Simulation summary

Q: What does DFT-r2SCAN give for H_i-Sn_Si in Si (total magnetization (μB): 0 for q = +1, 1 for q = 0, metastable minimum for q = +1) (remark: one charge is never the lowest (negative U); one charge would lose its carrier to a band; from an extrapolated curve; such barriers missed their lab check, and real ones can be far lower)?
A: The classical barrier to electron trapping by the defect in charge state +1, from configuration-coordinate curves is 1.92 eV.

Q: What does HISS give for H_i in beta-Si3N4 (total magnetization (μB): 0 for q = +1, 1 for q = 0, metastable minimum for q = +1) (remark: a lower electronic state was found; one charge is never the lowest (negative U); one vibration describes it poorly; from an extrapolated curve; such barriers missed their lab check, and real ones can be far lower)?
A: The classical barrier to electron trapping by the defect in charge state +1, from configuration-coordinate curves is 0.02 eV, the Eb (Marcus), electron capture, q = +1 is 0.11 eV and the Marcus hole-capture barrier, q = 0 is 0.01 eV.

Q: What does DFT-r2SCAN give for N on Ga's site in wurtzite GaN in P63mc (net spin 1 μB at charge +3 and 0 μB at charge +2) (remark: one charge would lose its carrier to a band; such barriers missed their lab check, and real ones can be far lower)?
A: The classical hole capture barrier at charge +2 from the configuration coordinate diagram is 0.25 eV.

Q: What does DFT-HSE06 give for N_i in baddeleyite-type HfO2 (spin magnetic moments of 0 and 1 μB in charge states -1 and -2, respectively) (remark: one charge is never the lowest (negative U); the carrier changes its orbital on the way; one vibration describes it poorly; from an extrapolated curve; such barriers missed their lab check, and real ones can be far lower)?
A: The classical barrier to electron trapping by the defect in charge state -1, from configuration-coordinate curves is 0.45 eV and the Eb (Marcus), electron capture, q = -1 is 0.33 eV.

Q: What does DFT-HSE06 give for Ni_i in 4H-SiC (spin magnetic moments of 1 and 0 μB in charge states +1 and 0, respectively) (remark: the carrier changes its orbital on the way; from an extrapolated curve; such barriers missed their lab check, and real ones can be far lower)?
A: The classical hole capture barrier at charge 0 from the configuration coordinate diagram is 0.07 eV.

Task: estimate the DFT-r2SCAN result for V_O in low quartz (SiO2) (total magnetization (μB): 1 for q = +1, 0 for q = 0, metastable minimum for q = 0) (remark: one charge is never the lowest (negative U); from an extrapolated curve; such barriers missed their lab check, and real ones can be far lower).
Answer: classical barrier to electron trapping by the defect in charge state +1, from configuration-coordinate curves 0.26 eV

Q: What does HISS give for Os_Al in alpha-Al2O3 in R-3c, rhombohedral (spin magnetic moments of 3 and 2 μB in charge states +2 and +1, respectively) (remark: such barriers missed their lab check, and real ones can be far lower)?
A: The classical hole capture barrier at charge +1 from the configuration coordinate diagram is 0.58 eV and the Marcus hole-capture barrier, q = +1 is 0.54 eV.

Q: What does DFT-HSE06 give for V_Ga in beta-Ga2O3 (Ga site, CN = 4 (O), d_avg = 1.84 Å, M = 3 μB (q = +2), 2 μB (q = +1)) (remark: the same atoms are lower as another defect; the spin is unsure; from an extrapolated curve; such barriers missed their lab check, and real ones can be far lower)?
A: The classical barrier to electron trapping by the defect in charge state +2, from configuration-coordinate curves is 0.82 eV and the Eb (Marcus), electron capture, q = +2 is 1.28 eV.

Q: What does DFT-HSE06 give for V_O in InGaZnO4 in P2/m, monoclinic (cation-ordered structure, O site coordinated by 3 In + 1 Zn, average distance 2.12 Å, total magnetic moment 0 μB for q = +2 and 1 μB for q = +1, metastable configuration for q = +2) (remark: one charge is never the lowest (negative U); from an extrapolated curve; such barriers missed their lab check, and real ones can be far lower)?
A: The classical barrier to electron trapping by the defect in charge state +2, from configuration-coordinate curves is 0.07 eV, the Eb (Marcus), electron capture, q = +2 is 0.07 eV and the Marcus hole-capture barrier, q = +1 is 0.74 eV.

Q: What does DD-r2SCAN give for Cu_Ge in Ge (spin magnetic moments of 1 and 0 μB in charge states -2 and -3, respectively) (remark: from an extrapolated curve; such barriers missed their lab check, and real ones can be far lower)?
A: The classical hole capture barrier at charge -3 from the configuration coordinate diagram is 1.72 eV.